According to r²SCAN+rVV10, Ir-193 Mossbauer data on Sr6IrPd (space group C2/m) has an Ir isomer shift δ (vs. Ir metal) of 2.82 mm/s.

At the r2SCAN meta-GGA level, Ir-193 Mossbauer data on IrPd3Al4 (space group R3) shows an Ir isomer shift δ (vs. Ir metal) of -0.27 mm/s.

According to r2SCAN meta-GGA, Ir-193 Mossbauer data on HfNi4Ir (space group F-43m) has an Ir isomer shift δ (vs. Ir metal) of 0.38 mm/s and an electric quadrupole splitting at the iridium nucleus of 0.00 mm/s.

At the r2SCAN meta-GGA level, Ir-193 Mossbauer data on ZrRh2Ir (space group P4/mmm) shows an Ir isomer shift δ (vs. Ir metal) of 1.01 mm/s.

At the r2SCAN meta-GGA level, Ir-193 Mossbauer data on Zr2Ir2Ga (space group C2/c) shows an Ir isomer shift δ (vs. Ir metal) of 1.29 mm/s.

According to r2SCAN meta-GGA, Ir-193 Mossbauer data on La2Ir2In (space group Immm) has an Ir isomer shift δ (vs. Ir metal) of 1.28 mm/s.

According to r2SCAN meta-GGA, Ir-193 Mossbauer data on Zr3NiIrAuZn3 (space group P-6) has an Ir isomer shift δ (vs. Ir metal) of 1.95 mm/s.

According to r2SCAN meta-GGA, Ir-193 Mossbauer data on IrB (iridium monoboride) (space group Cmcm) has an Ir isomer shift δ (vs. Ir metal) of 0.54 mm/s.

According to r²SCAN+rVV10, Ir-193 Mossbauer data on Ba6IrP (space group P-31m) has an Ir isomer shift δ (vs. Ir metal) of 3.15 mm/s.

At the r2SCAN meta-GGA level, Ir-193 Mossbauer data on MgNiIrSn (space group I-4m2) shows an Ir isomer shift δ (vs. Ir metal) of -0.36 mm/s.

According to r2SCAN meta-GGA, Ir-193 Mossbauer data on Ca2NiIrZn (space group Imm2) has an Ir isomer shift δ (vs. Ir metal) of 1.61 mm/s.

According to r2SCAN meta-GGA, Ir-193 Mossbauer data on IrIn3Sn (space group C2/m) has an Ir isomer shift δ (vs. Ir metal) of -0.12 mm/s.